Calculated properties

## PhSH adsorbed on bare Mo(110), molecular adsorption, coverage 0.89 nm⁻²
vdW-DF2 results
remark: at best metastable, as a reacted form is lower in r2SCAN+rVV10
shortest bond length between an C atom of the adsorbate and an Mo atom of the surface: 2.33 Å